Calculations on Cu2In2Te3S (space group C2) with DFT (PBEsol) yield a ⟨d⟩ from the In site to its 4 NNs of 2.738 Å. With HSE06+D3, we obtain for In2TeS4 (space group C2/m) a ⟨d⟩ from the In site to its 4 NNs of 2.489 Å. Calculations on GaIn3PAs3 (space group Cm) with hybrid DFT (HSE06) yield a ⟨d⟩ from the In site to its 4 NNs of 2.611 Å. Calculations on In2Al2PAs3 (space group Cm) with DFT (r2SCAN) yield a ⟨d⟩ from the In site to its 4 NNs of 2.588 Å.